DFT results

With optPBE-vdW, we obtain for Sc<sub>2</sub>Se<sub>2</sub>Te in R3m an energy of formation of -1.54 eV per atom. With r2SCAN, we obtain for Al<sub>2</sub>Li<sub>2</sub>SiS<sub>6</sub> in Cc an energy of formation of -1.28 eV per atom. With LAK, we obtain for MoHf<sub>3</sub>C<sub>3</sub>N in Amm2 (remark: doubtful: it includes the strain energy of another functional's geometry) an energy of formation of -1.00 eV per atom. With PBEsol, we obtain for Mg2Au5P2 in P4/mmm an energy of formation of -0.19 eV per atom. Calculations on Au8Zn3 in C2/m with PET-OMat-S (machine-learned potential) yield an energy of formation of -0.15 eV per atom. Calculations on NiY<sub>2</sub>O<sub>4</sub> in I4/mmm with GAM yield an energy of formation of -2.11 eV per atom. With TM, we obtain for Au<sub>3</sub>Pd<sub>4</sub>Cr in I4/mmm an energy of formation of -0.08 eV per atom. Calculations on V<sub>2</sub>Ta<sub>5</sub> in R-3m with RPA@r2SCAN yield an energy of formation of 0.04 eV per atom. With r2SCAN, we obtain for ZrScP<sub>2</sub> in Imma an energy of formation of -1.63 eV per atom. Calculations on HfSiGe<sub>2</sub>O<sub>8</sub> in C2/m with revTPSS (remark: doubtful: it includes the strain energy of another functional's geometry) yield an energy of formation of -2.33 eV per atom. With PBEsol, we obtain for In5AsAlP7 in R3m an energy of formation of -0.15 eV per atom. With PBEsol, we obtain for Hg<sub>3</sub>Sn<sub>3</sub>Se<sub>2</sub>Te<sub>4</sub> in C2/m (C2/m atomic arrangement with 33% mixed pairs) an energy of formation of -0.21 eV per atom. With WC, we obtain for LaZrPd6 in P4/mmm (remark: doubtful: it includes the strain energy of another functional's geometry) an energy of formation of -0.81 eV per atom. Calculations on Mn<sub>8</sub>V<sub>3</sub>Ti in P-4m2 with PET-OMat-S (machine-learned potential) yield an energy of formation of -0.17 eV per atom. With TM, we obtain for HfMo2Se4Te2 in P3m1 (remark: doubtful: it includes the strain energy of another functional's geometry) an energy of formation of -0.71 eV per atom. With PBEsol, we obtain for Mg<sub>3</sub>S<sub>2</sub>Te in Immm an energy of formation of -1.20 eV per atom. With r2SCAN+SOC, we obtain for InRhIrTi in I-4m2 (remark: doubtful: it includes the strain energy of another functional's geometry) an energy of formation of -0.72 eV per atom. With LDA, we obtain for CoPd<sub>2</sub>HfSi<sub>4</sub> in Pm (remark: doubtful: it includes the strain energy of another functional's geometry) an energy of formation of -0.56 eV per atom. With PBEsol, we obtain for NbCrTi4Si2C8 in Pm an energy of formation of 0.02 eV per atom. Calculations on CuMn<sub>4</sub>Te<sub>8</sub> in F-43m with r2SCAN yield an energy of formation of -0.40 eV per atom. With AM05, we obtain for Ti<sub>2</sub>ZrCa<sub>3</sub>O<sub>9</sub> in P-3m1 (remark: doubtful: it includes the strain energy of another functional's geometry) an energy of formation of -3.18 eV per atom. Calculations on Sn<sub>3</sub>VS<sub>3</sub>Se<sub>5</sub> in Pm with rev-vdW-DF2 yield an energy of formation of -0.46 eV per atom. Calculations on RbAsH4 in C2 with rev-vdW-DF2 (remark: doubtful: it includes the strain energy of another functional's geometry) yield an energy of formation of 0.10 eV per atom. With PET-OMat-S (machine-learned potential), we obtain for Y2IrNi3 in R-3m an energy of formation of -0.56 eV per atom. With r2SCAN+D3(BJ), we obtain for Mo<sub>3</sub>VSSe<sub>7</sub> in Pm an energy of formation of -0.79 eV per atom. Calculations on Nb2CrRu in Fm-3m with r2SCAN yield an energy of formation of -0.14 eV per atom. With LDA, we obtain for SnRhF6 in R-3 (remark: doubtful: it includes the strain energy of another functional's geometry) an energy of formation of -2.03 eV per atom. Calculations on NbZrO<sub>4</sub> in I-4m2 with r2SCAN yield an energy of formation of -3.19 eV per atom. Calculations on Sn<sub>2</sub>Zn<sub>2</sub>SrBa in P-3m1 with vdW-DF3-opt2 (remark: doubtful: it includes the strain energy of another functional's geometry) yield an energy of formation of -0.59 eV per atom. Calculations on Co<sub>4</sub>RuIrSc<sub>2</sub>C<sub>2</sub> in I4/mmm with SOGGA (remark: doubtful: it includes the strain energy of another functional's geometry) yield an energy of formation of -0.32 eV per atom. Calculations on SnTi<sub>2</sub>BaO<sub>6</sub> in P4/mmm with LDA (remark: doubtful: it includes the strain energy of another functional's geometry) yield an energy of formation of -2.99 eV per atom. Calculations on Li2HgBr4 in Ama2 with PBEsol yield an energy of formation of -1.18 eV per atom.